DFT results

We ran PBEsol+D3 on C2H3HgClN [P21/m] (remark: doubtful: it includes the strain energy of another functional's geometry) and found that its ΔH_f is 0.02 eV per atom.
We ran DFT (PBEsol) on RhIn2 [Fm-3m] and found that its electronic density of states near the Fermi level (within about 0.2 eV) is 0.514 states/eV per atom, its mean carrier speed at the Fermi energy is 8.492 10⁵ m/s, its Hill-averaged shear modulus G_H is 31.54 GPa, its E_VRH is 86.26 GPa, its elastic constant C11 is 150.0 GPa and its elastic constant C12 is 87.55 GPa.
We ran M05 on Y4Ta2O11 [P-1] and found that its theoretical E_g (direct) is 6.564 eV.
When YLu₂Au₃ [No. 123] is calculated with PET-OMAD-S (machine-learned potential), the softest optical mode frequency at q = 0 (negative if unstable) is 43.73 cm^-1.
We ran DFT-LDA on CoPtBr₆ [No. 12] (spins alternating (010) planes) and found that its largest atomic spin magnetic moment is 2.293 Bohr magnetons.
We ran vdW-DF-cx on Nb₂CO₂ [No. 166] (remark: doubtful: it includes the strain energy of another functional's geometry) and found that its ΔH_f is -1.86 eV per atom.
When Al₂SeSCl₂ [No. 6] (-1.2% uniaxial strain along [010]) is calculated with MN12-SX, the theoretical E_g (direct) is 4.902 eV and the optical transition energy (median) is 8.844 eV.
We ran DD-r²SCANH on C₃H₆N₁₀O₃ [No. 1] (at 8 GPa) and found that its theoretical bandgap energy is 2.82 eV.